DFT results

Ce4S3Cl [Cmmm] by r²SCAN → total magnetic moment per atom 0.58 μB/atom
Sc5TiZn4 [P4/mmm] by r²SCAN → total magnetic moment per atom 0.00 μB/atom
Rb2TcI4Br2 [C2/m, no. 12] by r2SCAN+rVV10 → total magnetic moment per atom 0.00 μB/atom
CuCrAsO6 [P42nm, no. 102] by r2SCAN+U → total magnetic moment per atom 0.00 μB/atom
CaCuO2 [C2/m, no. 12] by r²SCAN → total magnetic moment per atom 0.00 μB/atom
VCrB [Cmcm, no. 63] by r²SCAN → total magnetic moment per atom 0.00 μB/atom
NaLi2NpCl6 [R3, no. 146] by r2SCAN+U → total magnetic moment per atom 0.40 μB/atom
3R-TaSe2 by r2SCAN+rVV10 → total magnetic moment per atom 0.00 μB/atom
Hf2VTe4 [C2/m, no. 12] by r2SCAN+rVV10 → total magnetic moment per atom 0.00 μB/atom
NaCoNp2S4 [Cmcm, no. 63] by r²SCAN → total magnetic moment per atom 0.00 μB/atom
Ba2FeIr3O12 [R-3m] by r²SCAN → total magnetic moment per atom 0.06 μB/atom
Y2Co2Ag [P4/mbm] by r²SCAN → total magnetic moment per atom 0.38 μB/atom
Ca2Ni3Pt [R-3m, no. 166] by r²SCAN → total magnetic moment per atom 0.13 μB/atom
Ba3U2PuO9 [Cm] by r2SCAN+U → total magnetic moment per atom 0.53 μB/atom
Rh2Pt9Au [P4/mmm] by r²SCAN → total magnetic moment per atom 0.55 μB/atom
Zr6Co5Rh [Cmmm, no. 65] by r²SCAN → total magnetic moment per atom 0.49 μB/atom
NiPd4Au2 [Cmmm, no. 65] by r²SCAN → total magnetic moment per atom 0.00 μB/atom
V(SO4)2 [C2/m, no. 12] by r2SCAN+U+rVV10 → total magnetic moment per atom 0.09 μB/atom
CrPt6In [P4/mmm, no. 123] by r²SCAN → total magnetic moment per atom 0.35 μB/atom
NiIrZn [I4mm, no. 107] by r²SCAN → total magnetic moment per atom 0.00 μB/atom
Mn3Sn [Pm-3n, no. 223] by r²SCAN → total magnetic moment per atom 0.95 μB/atom
Ti5PdZn2 [I4/mmm, no. 139] by r²SCAN → total magnetic moment per atom 0.00 μB/atom
NbMoFe4 [F-43m, no. 216] by r²SCAN → total magnetic moment per atom 1.64 μB/atom
Sc8Zr4In [C2/m, no. 12] by r²SCAN → total magnetic moment per atom 0.06 μB/atom
Ca8MgN4 [I4/m] by r²SCAN → total magnetic moment per atom 0.06 μB/atom
Cs2Cu2NbTe4 [C222, no. 21] by r2SCAN+rVV10 → total magnetic moment per atom 0.00 μB/atom
Li4CrO(PO4)2 [P-1, no. 2] by r2SCAN+U → total magnetic moment per atom 0.12 μB/atom
Na3Ce2AcTe6 [C2/m] by r2SCAN+rVV10 → total magnetic moment per atom 0.00 μB/atom
Ag4BrCl6 [Cm] by r2SCAN+rVV10 → total magnetic moment per atom 0.00 μB/atom
AuCrS4 [P2/m, no. 10] by r²SCAN → total magnetic moment per atom 0.00 μB/atom
EuThF6 [Cmme, no. 67] by r²SCAN → total magnetic moment per atom 0.88 μB/atom
CoMn3N4 [I-42m, no. 121] by r²SCAN → total magnetic moment per atom 1.00 μB/atom